amorphous In-Ga-Zn oxide (In:Ga:Zn = 1:4:1), Ga atom (bonded to 5 O; 3.31 Å from the defect) at interstitial H (charge -1; as a hydroxyl; nearest metals Zn at 2.7 Å, In at 2.7 Å, In at 3.1 Å, Zn at 3.2 Å and Ga at 3.3 Å) by HSE06 on r²SCAN geometries (remark: such values missed their lab check; a learned potential made the glass; metals trap two of the electrons, and in HSE06 such forms are almost never as stable as charge +1) → quadrupole coupling C_Q of ⁷¹Ga 9.9 MHz
InGaZnO4 (amorphous, quench rate = 270 K/ps), Ga atom (bonded to 4 O; 3.11 Å from the defect) at an O vacancy with one H 4.0 Å away (charge +1; as H on metal; the missing O was bonded to 1 In and 2 Zn; the metals nearest to the vacant site are Zn at 1.8 Å, In at 2.2 Å, Zn at 2.3 Å, In at 2.8 Å and Ga at 3.1 Å) by HSE06 on r²SCAN geometries (remark: such values missed their lab check; a learned potential made the glass; includes a lasting rearrangement of the glass) → quadrupole coupling C_Q of ⁷¹Ga -21.2 MHz
amorphous In-Ga oxide (In:Ga = 1:5), Ga atom (bonded to 5 O; 3.10 Å from the defect) at an O vacancy with one H 3.0 Å away (charge -1; as H on metal; the missing O was bonded to 3 Ga; the metals nearest to the vacant site are Ga at 1.4 Å, Ga at 1.7 Å, Ga at 2.2 Å, Ga at 3.5 Å and Ga at 3.5 Å) by HSE06 on r²SCAN geometries (remark: such values missed their lab check; a learned potential made the glass; metals trap two of the electrons, and in HSE06 such forms are almost never as stable as charge +1; includes a lasting rearrangement of the glass) → quadrupole coupling C_Q of ⁷¹Ga 9.4 MHz
In-Ga-O in the amorphous phase (In:Ga at. ratio 2:1), Ga atom (bonded to 4 O; 3.86 Å from the defect) at an O vacancy (charge 0; the missing O was bonded to 2 In and 2 Ga; nearest metals In at 1.8 Å, Ga at 1.8 Å, In at 2.1 Å, Ga at 2.3 Å and Ga at 3.7 Å) by HSE06 on r²SCAN geometries (remark: such values missed their lab check; a learned potential made the glass) → quadrupole coupling C_Q of ⁷¹Ga 16.7 MHz
In-Ga-Zn oxide (amorphous, 3:2:1 metal atomic ratio), Ga atom (bonded to 5 O at 1.88 to 2.32 Å), defect-free quenched configuration #5 by r2SCAN (remark: such values missed their lab check; a learned potential made the glass) → quadrupole coupling C_Q of ⁷¹Ga -16.8 MHz, field-gradient asymmetry η 0.26
Ga-Zn-O in the amorphous phase (Ga:Zn at. ratio 5:1), Ga atom (neighbours O at 1.82, 1.84 and 1.85 Å; H at 1.62 Å; nearest metal Ga at 3.11 Å; 1.62 Å from the defect) at an O vacancy holding one H (charge -1; as H on metal; the missing O was bonded to 3 Ga; nearest metals Ga at 1.8 Å, Ga at 1.8 Å, Ga at 2.5 Å, Ga at 3.4 Å and Ga at 3.7 Å) by LAK on r²SCAN geometries (remark: such values missed their lab check; a learned potential made the glass; metals trap two of the electrons) → quadrupole coupling C_Q of ⁷¹Ga -12.2 MHz, field-gradient asymmetry η 0.39
amorphous Ga-Zn oxide (Ga:Zn = 1:1), Ga atom (bonded to 4 O; 3.56 Å from the defect) at an O vacancy (charge +2; the missing O was bonded to 2 Ga and 1 Zn; nearest metals Zn at 2.5 Å, Ga at 2.9 Å, Ga at 2.9 Å, Zn at 2.9 Å and Ga at 3.1 Å) by HSE06 on r²SCAN geometries (remark: such values missed their lab check; a learned potential made the glass; includes a lasting rearrangement of the glass) → quadrupole coupling C_Q of ⁷¹Ga 16.0 MHz
In-Ga-O in the amorphous phase (In:Ga at. ratio 1:2), Ga atom (bonded to 5 O at 1.91 to 2.03 Å), defect-free quenched configuration #3 by r2SCAN (remark: such values missed their lab check; a learned potential made the glass) → quadrupole coupling C_Q of ⁷¹Ga 15.5 MHz, field-gradient asymmetry η 0.30
Ga-Zn-O in the amorphous phase (Ga:Zn at. ratio 1:2), Ga atom (bonded to 5 O; 3.54 Å from the defect) at an O vacancy (charge +2; the missing O was bonded to 1 Ga and 2 Zn; nearest metals Zn at 1.8 Å, Ga at 1.9 Å, Zn at 2.2 Å, Ga at 3.1 Å and Zn at 3.4 Å) by r2SCAN (remark: such values missed their lab check; a learned potential made the glass; includes a lasting rearrangement of the glass; the sign means little, as η is near 1) → quadrupole coupling C_Q of ⁷¹Ga 8.3 MHz, field-gradient asymmetry η 0.93
amorphous Ga-Zn oxide (Ga:Zn = 2:1), Ga atom (bonded to 5 O; 3.89 Å from the defect) at an O vacancy with one H 2.0 Å away (charge -1; as H on metal; the missing O was bonded to 2 Ga and 2 Zn; the metals nearest to the vacant site are Ga at 1.5 Å, Zn at 1.6 Å, Ga at 2.0 Å, Zn at 2.7 Å and Zn at 2.8 Å) by LAK on r²SCAN geometries (remark: such values missed their lab check; a learned potential made the glass; metals trap two of the electrons) → quadrupole coupling C_Q of ⁷¹Ga 24.0 MHz
amorphous Ga2O3, Ga atom (bonded to 4 O at 1.84 to 1.87 Å) (the higher in coupling of 2 such), defect-free, quenched sample 5 by r2SCAN (remark: such values missed their lab check; a learned potential made the glass) → quadrupole coupling C_Q of ⁷¹Ga 15.1 MHz, field-gradient asymmetry η 0.41
In-Ga-Zn oxide (amorphous, 4:1:1 metal atomic ratio), Ga atom (bonded to 4 O; 3.34 Å from the defect) at interstitial H (charge -1; as H on metal; nearest metals Ga at 1.6 Å, In at 2.8 Å, In at 3.1 Å, In at 3.3 Å and Ga at 3.3 Å) by HSE06 on r²SCAN geometries (remark: such values missed their lab check; a learned potential made the glass; usually not the lowest form at this charge) → quadrupole coupling C_Q of ⁷¹Ga -27.0 MHz
amorphous Ga-Zn oxide (Ga:Zn = 1:5), Ga atom (bonded to 4 O; 2.43 Å from the defect) at interstitial H (charge -1; as a hydroxyl; nearest metals Ga at 2.4 Å, Zn at 2.6 Å, Zn at 2.7 Å, Zn at 2.8 Å and Zn at 2.8 Å) by HSE06 on r²SCAN geometries (remark: such values missed their lab check; a learned potential made the glass; metals trap two of the electrons, and in HSE06 such forms are almost never as stable as charge +1; includes a lasting rearrangement of the glass) → quadrupole coupling C_Q of ⁷¹Ga -22.7 MHz
In-Ga-Zn oxide (amorphous, 1:1:2 metal atomic ratio), Ga atom (bonded to 4 O; 3.81 Å from the defect) at an O vacancy holding one H (charge -1; as H on metal; the missing O was bonded to 2 Ga and 1 Zn; nearest metals Ga at 1.5 Å, Ga at 1.7 Å, Zn at 2.1 Å, Zn at 3.2 Å and Zn at 3.4 Å) by r2SCAN (remark: such values missed their lab check; a learned potential made the glass; metals trap two of the electrons, and in HSE06 such forms are almost never as stable as charge +1) → quadrupole coupling C_Q of ⁷¹Ga -8.6 MHz, field-gradient asymmetry η 0.87
In-Ga-Zn oxide (amorphous, 10:1:1 metal atomic ratio), Ga atom (bonded to 4 O at 1.82 to 1.87 Å), defect-free quenched configuration #7 by HSE06 on r²SCAN geometries (remark: such values missed their lab check; a learned potential made the glass) → quadrupole coupling C_Q of ⁷¹Ga -11.2 MHz
In-Ga-Zn oxide (amorphous, 2:3:1 metal atomic ratio), Ga atom (bonded to 5 O; to 4 O without the defect; 2.54 Å from the defect) at interstitial H (charge -1; as a hydroxyl; nearest metals Ga at 2.5 Å, In at 2.6 Å, In at 2.7 Å, In at 3.0 Å and In at 3.2 Å) by LAK on r²SCAN geometries (remark: such values missed their lab check; a learned potential made the glass; it may ionize in a larger cell; metals trap two of the electrons, and in HSE06 such forms are almost never as stable as charge +1) → quadrupole coupling C_Q of ⁷¹Ga 24.2 MHz